Calculated properties

Q: What does PBEsol give for Ga4Ca2Na (No. 71) (under biaxial strain of -0.75% in the (100) plane) (remark: doubtful)?
A: The ΔE vs. the undeformed cell is 0.780 meV/atom.

Task: estimate the PBEsol result for HfGa2MgO6 (No. 146) (+3% strain applied along the [0001] axis).
Answer: ΔE vs. the undeformed cell 6.176 meV/atom and σ (uniaxial, tension positive) 6.492 GPa

Q: What does MACE-MPA-0+D3(BJ) (machine-learned potential) give for monoclinic zirconium(IV) oxide (-4.5% strain applied along the [001] axis)?
A: The ΔE vs. the undeformed cell is 11.86 meV/atom and the σ (uniaxial, tension positive) is -6.813 GPa.

Q: What does PBEsol give for SrCuInS3 (Cmcm) (-1.5% uniaxial strain along [001])?
A: The ΔE vs. the undeformed cell is 1.082 meV/atom and the σ (uniaxial, tension positive) is -1.077 GPa.

Task: estimate the PET-OMat-S+D3(BJ) (machine-learned potential) result for 3R-copper indium oxide (+3.38% shear deformation between [0001] and [11-20]).
Answer: ΔE vs. the undeformed cell 1.069 meV/atom and shear stress component 0.723 GPa

Task: estimate the PET-MAD-S 1.6 (machine-learned potential) result for Ga2B3N5 (No. 8) (under biaxial strain of -1.5% in the (010) plane).
Answer: ΔE vs. the undeformed cell 8.424 meV/atom and average in-plane stress (σxx + σyy)/2 (tensile > 0) -11.65 GPa

Task: estimate the EAM (force field) result for Cu6Pd2AuPt3 (No. 107) (under biaxial strain of -1.5% in the (100) plane).
Answer: ΔE vs. the undeformed cell 2.670 meV/atom and average in-plane stress (σxx + σyy)/2 (tensile > 0) -2.259 GPa

Task: estimate the PET-MAD-S 1.6 (machine-learned potential) result for AlTi5 (No. 65) (+1.6% biaxial strain parallel to (001), zero out-of-plane strain).
Answer: ΔE vs. the undeformed cell 5.832 meV/atom and average in-plane stress (σxx + σyy)/2 (tensile > 0) 3.337 GPa